First-principles data

DFT (r2SCAN) predicts that a neutral missing oxygen atom (Va$_{\mathrm{O}}$) (2-fold site) in glaserite-type K$_{3}$ScV$_{2}$O$_{8}$ (42 atoms/cell) (remark: doubtful) has a net magnetic moment of the simulation cell (spin only) of 2 μB and a highest spin magnetic moment among all atomic sites of 1.151 μB.

DFT (r2SCAN) predicts that substitutional arsenic on the sulfur site (As$_{\mathrm{S}}$) (next to 3 Cd and 3 Pb) in Pb$_{3}$CdS$_{2}$Se$_{2}$ [R3m] (substituted fraction x = 1/8) (remark: doubtful: the moment doesn't fit the electron count, so bands are partly filled on this k-mesh) has a net magnetic moment of the simulation cell (spin only) of 0.854 μB and a highest spin magnetic moment among all atomic sites of 0.162 μB.

DFT-PBEsol predicts that Ge substituting for Fe in epsilon-FeSi [P213] (1 in 16) has a net magnetic moment of the simulation cell (spin only) of 2 μB and a highest spin magnetic moment among all atomic sites of 0.422 μB.

DFT (r2SCAN) predicts that substitutional ruthenium on the tin site (Ru$_{\mathrm{Sn}}$) in Sr$_{2}$SnO$_{4}$ [P4$_{2}$/ncm] (substituted fraction x = 1/4) has a net magnetic moment of the simulation cell (spin only) of 2 μB.

DFT (r2SCAN) gives substitutional aluminum on the germanium site (Al$_{\mathrm{Ge}}$) in GeS$_{2}$ [I-42d] (with 25% aluminum) a net magnetic moment of the simulation cell (spin only) of 1 μB and a highest spin magnetic moment among all atomic sites of 0.106 μB.

DFT-PBEsol gives a neutral sulfur-on-gallium antisite defect (S$_{\mathrm{Ga}}$) (next to 1 Ga, 2 S and 1 Se) in a sheet of ordered GaSe$_{0.5}$S$_{0.5}$ (32 atoms/cell) a net magnetic moment of the simulation cell (spin only) of 1 μB and a highest spin magnetic moment among all atomic sites of 0.362 μB.

r²SCAN+rVV10 predicts that a neutral missing chlorine atom (v$_{\mathrm{Cl}}$) (site 2 of 3) in MoOCl$_{3}$ [P2$_{1}$/c] (40 atoms/cell) has a net magnetic moment of the simulation cell (spin only) of 7 μB and a highest spin magnetic moment among all atomic sites of 0.577 μB.

DFT-PBEsol gives substitutional hydrogen on the oxygen site (H$_{\mathrm{O}}$) (site 3 of 8) in SiO$_{2}$ [P1] (substituted fraction x = 1/32) a net magnetic moment of the simulation cell (spin only) of 1 μB and a highest spin magnetic moment among all atomic sites of 0.143 μB.